DFT results

Compound & Space group & Theory & Energy of mixing from Pd2AgS3 and Pt2AgS3 in the P-3m1 structure [meV/atom] \\
\hline
Ag2Pt3PdS6 & C2/m, No. 12 & TPSSh & -5.560 \\